Calculated properties

unsupported 8-cation-layer HfO2 (110) slab cleaved from the monoclinic P21/c phase, NH3 uptake: 3 per 38 Å² per face by one-shot HSE06 on r2SCAN+rVV10 orbitals and geometries (remark: this method missed its lab check; some molecules are loosely bound and turn easily; sensitive to the arrangement of H; the k-mesh can miss a band edge) → IP (bulk VBM, average of both sides) 6.22 eV
unsupported 6-cation-layer Hf0.5Zr0.5O2 (001) slab cleaved from the monoclinic P21/c phase, 3 H2O adsorbed on each side of the slab per 27 Å² cell, alternating Hf and Zr cation planes by one-shot HSE06 on r2SCAN+rVV10 orbitals and geometries (remark: this method missed its lab check; some molecules are loosely bound and turn easily; sensitive to the arrangement of H; the k-mesh can miss a band edge) → ionization energy (IE) from the bulk VBM to the higher of the two faces' vacuum levels 6.70 eV, ionization energy from the bulk VBM at the surface with the lower vacuum level 6.46 eV
free-standing (011) slab of polar orthorhombic (Pca21) ZrO2 with 4 cation layers, spontaneous polarization along c, positive termination takes up 1 OH⁻ and negative termination 1 H⁺, both per 38 Å² by HSE06 on r2SCAN+rVV10 geometries (remark: this method missed its lab check; sensitive to the arrangement of H; the k-mesh can miss a band edge) → ionization energy from the bulk VBM at the positive polar surface 7.97 eV, IE from the bulk valence band edge (P⁻ face) 6.79 eV